[PBEsol] stishovite (silicon(IV) oxide) (space group #136) (remark: doubtful: it includes the strain energy of another functional's geometry): formation enthalpy = -2.82 eV per atom; vs observed: formation enthalpy -874.4 kJ/mol, or -3.0207 eV/atom (stishovite, 298 K)
[PBEsol] NbAsF (space group #65): volume = 16.7 Å³/atom
[PBE] corundum-type In2O3 (space group R-3c): formation enthalpy = -1.56 eV per atom; vs observed: formation enthalpy -925.92 kJ/mol (α, 298 K)
[r2SCAN] Sr2OI2 (space group #65): effective mass of electrons = 0.64 m_e